DFT results

Calculations on Ag2ZrS3 (C2/m) with HSEsol yield a ΔE_f of -0.89 eV atom⁻¹.

With r2SCAN, we obtain for monoclinic Al7Ir6Si5 (Cm) (NM calculation) a density of 9.31 g/cm^3, a cohesive energy (E_coh) of 5.79 eV atom⁻¹ and a total DOS at the Fermi energy of 0.255 per eV per atom.

With r2SCAN, we obtain for InBF4 (Pnma) a magnetic moment per atom of 0.00 μ_B/atom.

With r2SCAN+D4, we obtain for orthorhombic lanthanum hydroxide (Imm2) a magnetic moment per atom of 0.00 μ_B/atom.

With r2SCAN+rVV10, we obtain for trigonal C14Ni3Te6 (P-3) a magnetic moment per atom of 0.00 μ_B/atom.

Calculations on Na2LiAuS2 (Ibam) with r2SCAN yield a high-frequency dielectric constant ε_∞ (r2SCAN) of 4.23.

With r2SCAN, we obtain for orthorhombic PdSiZr (Pnma) a reaction exothermicity with solid sulfur of 1.81 eV atom⁻¹.

With r2SCAN+U, we obtain for tetragonal HgMn2O4 (I4_1/a) a site magnetic moment (max.) of 3.39 μB, a μ_0M of 1.08 T and an energetic preference for ferromagnetism over the lowest-lying alternative ordering of 8.6 meV per magnetic atom.